First-principles data

We ran r2SCAN on HSE06 geometries on the Si-Zn pair (Si<sub>In</sub>–Zn<sub>In</sub>) in bixbyite indium sesquioxide (charge +1, spin 1/2, on the In site with 6 O at a mean 2.19 Å and the In site with 6 O at a mean 2.19 Å, about C1 symmetry, nucleus: In with 6 O at 2.12 to 2.33 Å, 2.12 Å from the atom with the most spin) (remark: a lower, rearranged state exists; the isotropic part lacks core polarization) and found that its isotropic ¹¹⁵In hyperfine coupling a is -120 MHz and its axial ¹¹⁵In hyperfine coupling b (A∥ = a + 2b) is -3.72 MHz.